Calculated properties

With PBEsol, we obtain for Cd2Zn2S3Se (space group Pm, monoclinic) a bulk modulus K of 65 GPa.